Computed values

bare Ru(0001), RuO4 adsorbed on a full inhibitor layer of trimethoxy(propyl)silane (bound by Si(nPr)(OMe)3 → SiC6H15O3* + ½ H2; 1.9 per nm²), 1.57 nm² cell by r²SCAN+rVV10 → nearest-neighbour distance from the molecule's O to surface Ru 2.03 Å, height of the precursor Ru atom above the topmost heavy atom of the undisturbed layer -2.5 Å, Bader net charge of the adsorbate -2.15 e